Simulation summary

* In2SbBi (No. 99): rVV10 (remark: doubtful: it includes the strain energy of another functional's geometry) formation energy 0.0 eV/atom
* BiSbSeTe2 (R3m), As substituting for Se, 1 in 7: PBE+D3(BJ) lattice constant a 4.230 Å, lattice constant c 29.65 Å, mean distance from the doped site to its 6 nearest neighbours 2.969 Å, change in volume per atom -0.783 %
* Cd3ZnO4 (No. 215): vdW-DF2 formation energy -1.4 eV/atom
* alpha-Zr (P63/mmc), (0001) surface, 10.3 Å film: DFT (r2SCAN) density of states within about 0.2 eV of the Fermi level 1.451 states/eV per atom
* NbMo (I41/amd), (110) surface, 6.7 Å film: optB88-vdW (remark: doubtful: the k-mesh, or the interpolation on it, may be too coarse) density of states within about 0.2 eV of the Fermi level 1.167 states/eV per atom
* Al2RhIr (No. 123), (110) slab, film thickness 8.4 Å: r²SCAN+rVV10 density of states within about 0.2 eV of the Fermi level 0.407 states/eV per atom
* Al2GaInO6 (No. 8), neutral oxygen vacancy defect (next to 2 Al and 1 Ga), 30 atoms per supercell, pure elements as reference: DFT-PBE formation energy 4.6 eV
* ZrTi3N4 (R-3m): DFT-PBE density of states within about 0.2 eV of the Fermi level 0.410 states/eV per atom
* hafnium nitride chloride (HfNCl), substitutional niobium impurity at the hafnium site in a sheet, 1 out of 8: DFT (LDA) calculated widest gap near the Fermi level 1.965 eV, calculated gap between filled and empty levels 0.000 eV
* WN (P63mc), (10-10) surface, 5.1 Å film: DFT-PBE work function 4.9 eV [experiment: WN (phase not stated): work function 5 eV]
* bcc iron, substitutional manganese, 1 out of 32: DFT-PBE substitution energy 0.2 eV
* LaMnAs (P4/nmm): DFT-PBEsol elastic constant C13 63.24 GPa, elastic constant C33 46.33 GPa, elastic constant C44 33.34 GPa, largest spin moment on one atom 1.283 μB